Computed values

When Ba₂HfO₄ (I4/mmm) (partner: Cu(001)) is calculated with r²SCAN+rVV10, the interfacial adhesion work W_adh with Cu(001) at the r²SCAN+rVV10 level is 0.90 J m-2.